Computed values

VW [P4/nmm], (101) face, t_film = 8.2 Å / MS-B86bl / density of states within about 0.2 eV of the Fermi level: 0.809 states/eV per atom
ordered Sn0.125Ge0.4375Si0.4375 [Pm], Al-for-Sn substitution (Al_Sn) (next to 3 Ge and 1 Si), 1-in-4 replacement / r2SCAN+rVV10 (remark: doubtful: it includes the strain energy of another functional's geometry) / substitution energy: -0.15 eV
Y2Ga2Se [R-3m], S-for-Se substitution (S_Se), 1-in-7 replacement / r2SCAN+SOC / density of states within about 0.4 eV of the Fermi level: 0.217 states/eV per atom
MnFePtNi3 [P4mm] / vdW-DF-cx / net magnetic moment: 1.28 μB/atom
Nb2CoAl3, (10-10) slab, film thickness ~13 Å, plane indexed on the ordered lattice / PBEsol / lattice constant a: 5.114 Å / lattice constant b: 7.687 Å / mean distance to the nearest neighbour: 2.546 Å / height between the outermost atoms: 11.95 Å
LiO2 (lithium superoxide) [P2_1/c], N-for-O substitution (N_O) (4-fold site), 1-in-32 replacement / r2SCAN / net spin moment of the cell: 1 μB / largest spin moment on one atom: 0.321 μB
CaZnIn [P-62m], (10-10) face, t_film = 6.3 Å / vdW-DF2 (remark: doubtful: it includes the strain energy of another functional's geometry) / surface energy: 0.60 J/m2
Cu6GaSn [P-6m2] / r2SCAN / density: 9.002 g/cm³ / mean distance to the nearest neighbour: 2.585 Å / mean distance from Ga to its 12 nearest neighbours: 2.653 Å
Pb7S3SeTe3 [Cm] / HSE06 / computed widest gap near the Fermi level: 0.715 eV / computed gap between filled and empty levels: 0.715 eV
FeRu2Ir8 [Cm] / PBEsol (remark: not the ground state) / volume: 13.7 Å³/atom
Co6Pd [I4/mmm], (100) face, t_film = 6.3 Å / N12 / computed band gap: 0.00 eV
Pt2GeSi2 [P2_1/m], (010) face, t_film = 5.4 Å / r2SCAN (remark: doubtful: it includes the strain energy of another functional's geometry) / surface energy: 1.37 J/m2
HgGeSe [Pmn2_1], (110) face, t_film = 6.6 Å / HSE06 / electron affinity: 3.98 eV
Ba2Sc2O5 [Cm], N-for-O substitution (N_O) (4-fold site), 1-in-20 replacement / PBEsol / substitution energy: 5.41 eV
MgMoF6 [R-3], In-for-Mo substitution (In_Mo), 1-in-4 replacement / M06-SX / net spin moment of the cell: 5 μB / largest spin moment on one atom: 1.481 μB
body-centered cubic gold, Zr on a lattice site (Zr_Au), 1-in-32 replacement / r2SCAN / lattice constant a: 3.286 Å / mean distance from the doped site to its 8 nearest neighbours: 2.869 Å / change in volume per atom: 0.670 %
Ti3WGe4Si4 [P2], Hf-for-Ti substitution (Hf_Ti) (next to 6 Ge, 4 Si, 2 Ti and 2 W), 1-in-6 replacement / r2SCAN+SOC / density of states within about 0.4 eV of the Fermi level: 0.349 states/eV per atom
Hf2WTiO8 [Imm2] / PBEsol / density of states within about 0.4 eV of the Fermi level: 0.361 states/eV per atom / spin polarisation near the Fermi level: 46.43 % / shear modulus (Hill average): 95.42 GPa / Young's modulus (Hill average): 251.3 GPa / largest spin moment on one atom: 0.721 μB / Poisson's ratio (Hill average): 0.317
Ti2CGe [R-3m] / MS2 / density of states within about 0.4 eV of the Fermi level: 0.519 states/eV per atom
RuO3 (ruthenium(VI) oxide) [P6_322], (11-20) face, t_film = 9.4 Å / HSE06 (remark: doubtful: it includes the strain energy of another functional's geometry) / surface energy: 0.19 J/m2
AuCrTe2 [R-3m], (11-20) face, t_film = 3.9 Å / AM05 / net magnetic moment: 0.75 μB/atom
Cs2HgF4 [I4/mmm], (001) face, t_film = 14.2 Å / HSE06 / ionization energy: 6.11 eV
Ag5Ga4 [I4/mmm] / MS1 (remark: doubtful: it includes the strain energy of another functional's geometry) / formation energy: 0.02 eV/atom
AlGeP [P3m1], (11-20) face, t_film = 3.9 Å / HSEsol / electron affinity: 3.99 eV
scheelite-type LiBiF4, (001) face, t_film = 11.2 Å / optPBE-vdW (remark: doubtful: it includes the strain energy of another functional's geometry) / surface energy: 0.66 J/m2
BeZnGe2As4 [I-42m] / r2SCAN (remark: doubtful: the gap is so narrow that the bands may be crossed or inverted) / computed smallest direct gap: 0.347 eV
Co3Ni4Al7 [P4mm], Fe-for-Al substitution (Fe_Al) (site 1 of 7), 7.14% Fe substitution / PBEsol / density of states within about 0.4 eV of the Fermi level: 0.596 states/eV per atom / spin polarisation near the Fermi level: -14.92 % / net spin moment of the cell: 2.854 μB / largest spin moment on one atom: 2.687 μB
NbW2MoS8 [Pm], 2D sheet, 2-layer-thick film / rVV10 / density of states within about 0.2 eV of the Fermi level: 0.330 states/eV per atom
TaCu2 [P6/mmm], (11-20) face, t_film = 6.3 Å / PBEsol / density of states within about 0.2 eV of the Fermi level: 0.935 states/eV per atom
Ni2Ge3O8 [C2/m], (100) surface, 14.1 Å film / HSE06 / net magnetic moment: 0.31 μB/atom
Mg4NiCu [P4/mcc], Li-for-Mg substitution (Li_Mg), 12.5% Li substitution / HSE06 / density of states within about 0.4 eV of the Fermi level: 0.289 states/eV per atom
Zr3CuAl3Si2 [P-62m], (10-10) face, t_film = 11.6 Å / PBEsol / work function: 3.59 eV